Simulation summary

Within r2SCAN+rVV10, γ-SnF2 (space group P41212) is found to have a formation energy of -2.43 eV per atom. Experiment gives SnF2 (C2/c) a formation enthalpy of -648.5 kJ/mol (298.15 K).